Calculated properties

At the DFT (r2SCAN) level, orthorhombic Fe1 In1 Nb1 Ni1 [Imm2, #44] shows a cell volume per atom of 14.8 Å³ per atom.
At the optB88-vdW level, SrCa3Ag6In2 [R3m] shows a cell volume per atom of 23.5 Å³ per atom.
According to DFT (r2SCAN), rhombohedral La2 O6 Pb1 Ti1 [R-3, #148] has a cell volume per atom of 15.0 Å³ per atom.
According to DFT-PBEsol, cubic Au4 La1 Sb1 [F-43m, #216] has a cell volume per atom of 21.0 Å³ per atom.
At the HISS level, tetragonal Ca2 F1 In1 O3 [P4/nmm, #129] shows a cell volume per atom of 14.4 Å³ per atom.
According to DFT-PBEsol, tetragonal Al2 Sr1 Te4 [I422, #97] (-0.75% equibiaxial strain in (001)) has a cell volume per atom of 31.6 Å³ per atom.
According to DFT-PBEsol, triclinic Cd2 Mg4 Se1 Te5 [P1, #1] has a cell volume per atom of 32.4 Å³ per atom.
At the rev-vdW-DF2 level, orthorhombic Co1 Fe1 Mn2 [Pmm2, #25] (under 4 GPa pressure) shows a cell volume per atom of 10.1 Å³ per atom.